Computed values

PET-MAD (a learned potential, free layers: 5, layers: 8) predicts that chemisorbed O on 1 ML of Re on Ir-covered Pd(111) strained by -4.9% has a O adsorption energy at 1/4 ML of -3.74 eV, a O adsorption energy from 1/4 to 1/2 ML of -3.82 eV, a O adsorption energy from 1/2 to 1 ML of -3.48 eV and a upright O vibration at 1/4 ML of 555 cm⁻¹. the mean of r2SCAN and BEEF-vdW gives O adsorbed on monolayer Rh on Ag(111) a O adsorption energy at 1/4 ML of -2.98 eV, a O adsorption energy from 1/4 to 1/2 ML of -2.28 eV and an energy of swapping the top two layers under oxygen of 0.82 eV/atom. r2SCAN (VASP, free layers: 2, layers: 4) predicts that adsorbed oxygen on a single-layer Re skin on Os(0001) (slab strained by +3%) has a O adsorption energy at 1/4 ML of -3.84 eV and a change in work function at 1/4 ML of -0.08 eV. the mean of r2SCAN and BEEF-vdW gives oxygen on a monolayer of Cu on Ir on Cu(111) at +3.5% strain a O adsorption energy at 1/4 ML of -2.01 eV, a O adsorption energy from 1/4 to 1/2 ML of -0.51 eV and an energy of swapping the top two layers under oxygen of 0.058 eV/atom. RPA (VASP) gives adsorbed oxygen on a single-layer Co skin on Ni(111) (slab strained by +3%) a O adsorption energy at 1/4 ML of -2.63 eV and a O adsorption energy from 1/4 to 1/2 ML of -1.67 eV. the mean of r2SCAN and BEEF-vdW predicts that oxygen on W(110) at +1% strain has a O adsorption energy at 1/4 ML of -4.19 eV, a O adsorption energy from 1/4 to 1/2 ML of -4.13 eV, a O adsorption energy from 1/2 to 1 ML of -3.61 eV, a change in work function at 1/4 ML of -0.05 eV, a upright O vibration at 1/4 ML of 493 cm⁻¹ and an energy of swapping the top two layers under oxygen of 0.00 eV/atom. HSE06 (VASP, free layers: 2, k points: 12, layers: 4) predicts that oxygen on a monolayer of Zn on Re(0001) has a O adsorption energy at 1/4 ML of -1.79 eV and a change in work function at 1/4 ML of 0.59 eV. r2SCAN (VASP, free layers: 2, k points: 12, layers: 4, spin orbit: False) gives atomic oxygen on an Ir monolayer on Ru/Ir(111) a O adsorption energy at 1/4 ML of -1.62 eV and a upright O vibration at 1/4 ML of 514 cm⁻¹.